Ni4SrP12 (space group Im-3, no. 204) | r2SCAN, from the Fermi surface | mean plasma energy ħω_p: 2.38 eV
osmium digermanide (space group C2/m, no. 12) | r2SCAN, from the Fermi surface | mean plasma energy ħω_p: 0.77 eV
Cu3BiS4 (space group Pmn21, no. 31) | r2SCAN, from the Fermi surface | mean plasma energy ħω_p: 2.14 eV
InTe3 (space group Im-3m, no. 229) | r2SCAN+rVV10, from the Fermi surface | mean plasma energy ħω_p: 7.65 eV
BiInAuPt (space group P-6m2, no. 187) | r2SCAN, from the Fermi surface | mean plasma energy ħω_p: 5.31 eV
Sc3Se4 (space group C2/m, no. 12) | r2SCAN+rVV10, from the Fermi surface | mean plasma energy ħω_p: 3.11 eV
In5CdS8 (space group F-43m, no. 216) | r2SCAN+rVV10, from the Fermi surface | mean plasma energy ħω_p: 2.76 eV
Ba3O (space group P63/mcm, no. 193) | r2SCAN+rVV10, from the Fermi surface | mean plasma energy ħω_p: 2.20 eV
TlGeO3 (space group Pm-3m, no. 221) | r2SCAN+rVV10, from the Fermi surface | mean plasma energy ħω_p: 4.45 eV
calcium pernitride (space group I4/mmm, no. 139) | r2SCAN, from the Fermi surface | mean plasma energy ħω_p: 1.04 eV
CdHf3N4 (space group Pm-3m) | r2SCAN, from the Fermi surface | mean plasma energy ħω_p: 6.37 eV
Ba2MgNbO6 (space group Fm-3m) | r2SCAN, from the Fermi surface | mean plasma energy ħω_p: 1.79 eV